Simulation summary

When Cl replacing O in MgAl$_2$O$_4$ (space group No. 63) (4c position, (x, y, z) = (0, 0.45, 0.25), growth chemical potentials minimizing the defect's E$_{form}$) is calculated with r2SCAN with HSE06 band edges (remark: further charges may be stable), the formation energy at the VBM for charge state +1 is -0.87 eV and the formation energy at the VBM for charge state -1 is 13.91 eV.
When Mn on C's site in 4H-SiC (space group P63mc) (site 2a at 0 0 0.19, in the growth that favours it most) is calculated with r2SCAN with HSE06 band edges, the formation energy at the VBM for charge state +3 is 3.00 eV, the formation energy at the VBM for charge state +2 is 2.78 eV, the formation energy at the VBM for charge state +1 is 4.12 eV, the formation energy at the VBM for charge state 0 is 6.18 eV and the formation energy at the VBM for charge state -1 is 8.87 eV.